{"compound": "antipolar orthorhombic (Pbca) HfO2 with La on 12.5% of the cation sites and compensating vacancies on 3.12% of the O sites, with the dopants filling adjacent cation planes in turn, normal to the polar phase's a axis", "system": "no external stress, supercell composition Hf₂₈La₄O₆₂", "method": "r2SCAN+rVV10", "mean Bader charge of La [e]": 2.15, "mean Bader charge of Hf [e]": 2.72, "mean Bader charge of O [e]": -1.37}